Simulation summary

Compound; System; Theory; Remark; Result
adsorbed SiH2I2 on clean CoSi2(111) with a Si–Co–Si triple layer as the outermost layer; coverage 0.91 per nm², intact; r²SCAN+rVV10; "not checked against measurements; at best metastable, as a reacted form is lower in r2SCAN+rVV10"; adsorption energy (negative if bound) -0.62 eV
AlCl3 adsorbed on the Al/Sc-terminated Al3Sc(111) surface; -; rev-vdW-DF2; this method missed its lab check; "adsorption energy (negative if bound) -1.80 eV; formation energy (against Al(s), HCl(g) and H2(g)) -4.80 eV"
acetylacetone (enol) adsorbed on amorphous Al2O3 with 7.2 OH per nm²; coverage 0.90 per nm², intact; ωB97M-V//r²SCAN+rVV10; "not checked against measurements; one small patch, and a learned potential made the glass; the surface is metastable, as it has a lower form"; adsorption energy (negative if bound) -1.51 eV
HCl adsorbed on Si(100)-(2×1), with one Br on each dimer atom; coverage 0.85 per nm², intact; HSE06-D3//r²SCAN+rVV10; not checked against measurements; adsorption energy (negative if bound) -0.19 eV